Calculated properties

CoSb<sub>2</sub>O<sub>3</sub>Br<sub>2</sub> [P-1], two-dimensional structure, 2 layers by HSE06 hybrid DFT (remark: not the ground state) -> CBM depth below vacuum 3.41 eV
Na<sub>4</sub>CdAs<sub>2</sub>(11-20) surface [R-3m], 10.2 Å film by GGA-PBEsol -> CBM depth below vacuum 3.13 eV
Sc<sub>2</sub>InAlN<sub>4</sub>(110) surface [P4mm], 11.1 Å film by GGA-PBEsol -> CBM depth below vacuum 3.23 eV
LuCuZnAs<sub>2</sub>(11-20) surface [P3m1], 6.0 Å film by GGA-PBEsol -> CBM depth below vacuum 4.09 eV